DFT results

At the B3LYP level, cadmium aluminate (CdAl2O4) [P-42m] shows a lowest optical-branch frequency at the BZ center (negative for an imaginary mode) of 115.1 cm⁻¹.
At the PBEsol level, V2ZrCaO8 [I-4m2] shows a calculated band gap E_g of 2.49 eV.
According to PET-MAD-S 1.6+D3(BJ) (machine-learned potential), Zn2HgMgS4 [R3m] ((0001) plane strained biaxially by -2.4%) has a cell volume per atom of 20.9 Å³/atom.
According to LDA, MoZrS2Te2 [P3m1] has an electronic density of states near the Fermi level (within about 0.2 eV) of 0.541 states/eV per atom.
According to PBEsol, TiZrHfN2 [R3m] has a bulk modulus B_0 of 210 GPa.
According to HSE06, CdB2C2 [Pnnm] (remark: doubtful) has a calculated band gap E_g of 0.21 eV.
According to r2SCAN+SOC, NbTa2CN2 [Pm] has a cell volume per atom of 11.7 Å³/atom.
At the r2SCAN level, Al2In2NP3 [Amm2] ((001) plane strained biaxially by -1.5%) shows a unit-cell edge length a of 3.832 angstrom, a unit-cell edge length b of 7.521 angstrom, a lattice constant c of 10.98 angstrom, a D_calc of 4.099 g/cm^3, an average nearest-neighbor distance of 2.212 angstrom and a distance from aluminum to the closest atom in its first coordination shell of 1.940 angstrom.
According to PBEsol, Li2GeSeTe [P21/m] has a bulk modulus B_0 of 25 GPa.
At the HSE06 level, YbCs2Cl4 [I4/mmm] ((001) plane strained biaxially by +0.75%) shows a lowest optical-branch frequency at the BZ center (negative for an imaginary mode) of 29.41 cm⁻¹.
At the LDA level, PbSn3Cs4Sb4 [P3m1] ((10-10) plane strained biaxially by -1.6%) shows a calculated lowest direct bandgap of 0.445 eV.
According to rVV10, CdNbBr4 [C2/m] (constrained to the NbCdI4 lattice) has an electronic density of states near the Fermi level (within about 0.2 eV) of 0.742 states/eV per atom.
According to HISS, VWSe2Te2 [P3m1] has a calculated band gap E_g of 0.00 eV.
At the LDA level, WBaS4 [I41/amd] shows a cell volume per atom of 29.9 Å³/atom.
According to SOGGA, Sn2Pb3CdS6 [Pm] has a lowest optical-branch frequency at the BZ center (negative for an imaginary mode) of 29.44 cm⁻¹.
At the r2SCAN level, TiSi4C5 [I-4m2] shows a lowest optical-branch frequency at the BZ center (negative for an imaginary mode) of 161.0 cm⁻¹, an average lattice thermal conductivity at 300 K of 126.6 W m⁻¹ K⁻¹, a κ_L (⊥ c, 300 K) of 160.6 W m⁻¹ K⁻¹ and a directionally averaged lattice thermal conductivity at 300 K without isotope scattering of 142.3 W m⁻¹ K⁻¹.
At the LDA level, Al3As2Sb [Imm2] shows a calculated lowest direct bandgap of 1.016 eV.
At the LDA level, SbGaS3 [R3c] shows a cell volume per atom of 21.0 Å³/atom.
At the PET-MAD-S 1.6 (machine-learned potential) level, Ga2Cu2ZrLa [P-6m2] (remark: without LO-TO splitting) shows a highest phonon wavenumber at q = 0 (without LO–TO splitting) of 211 cm⁻¹.
At the r2SCAN level, LiYS2 [I41/amd] (-0.8% biaxial strain in the (001) plane) shows a lowest optical-branch frequency at the BZ center (negative for an imaginary mode) of 96.89 cm⁻¹, a mean high-frequency relative permittivity of 5.454, a static refractive index n(0) averaged over directions of 2.335 and a birefringence (n_e − n_o) of -0.055.
At the rMS-RPBEl level, LaCoSi [P4/nmm] shows a total magnetic moment per atom of 0.12 Bohr magnetons per atom.
At the PBEsol level, Ru3Sb [P63/mmc] (remark: without LO-TO splitting) shows a highest phonon wavenumber at q = 0 (without LO–TO splitting) of 240 cm⁻¹.
According to PBEsol+SOC, Th2N2Se [P-3m1] (uniaxial [1-100] strain of -2%) has a cell volume per atom of 19.6 Å³/atom.
According to r2SCAN+rVV10, SnSeTe [P63mc] (on the lattice of TiSeTe) has an average nearest-neighbor distance of 2.737 angstrom and an average Sn-site bond length (6 nearest neighbors) of 2.771 angstrom.